Calculations on LiTiO2 in I41/amd with r2SCAN meta-GGA yield a shear modulus G of 126 GPa and a Young's modulus E of 304 GPa. Calculations on rock-salt CsF in Fm-3m with r2SCAN+rVV10 yield a shear modulus G of 11 GPa and a Young's modulus E of 30 GPa. Experiment gives it a shear modulus of 9.61 GPa (NaCl structure, polycrystal, 298 K, Voigt-Reuss-Hill average of single-crystal constants, from single-crystal elastic constants) and a Young's modulus of 25.41 GPa (NaCl structure, polycrystal, 298 K, Voigt-Reuss-Hill average of single-crystal constants, from single-crystal elastic constants).